formula & method & result \\
\hline
C2H5 adsorbed on Si/Ti-terminated C54-TiSi2(131) (axes a < b < c) & rev-vdW-DF2 & shortest bond from adsorbate C to surface Si 1.95 Å; shortest bond from adsorbate C to surface Ti 2.59 Å; longest C-H bond length within the adsorbate 1.12 Å; C-C bond length within the adsorbate 1.53 Å \\
SiI$_3$CH$_2$CHCH$_2$ adsorbed on CoSi$_2$(110) exposing both Co and Si atoms & rev-vdW-DF2 & shortest bond from adsorbate C to surface Si 1.93 Å; shortest bond from adsorbate I to surface Co 2.68 Å; longest C-C bond length within the adsorbate 1.53 Å; C-Si bond length within the adsorbate 1.88 Å; longest Si-I bond length within the adsorbate 2.54 Å \\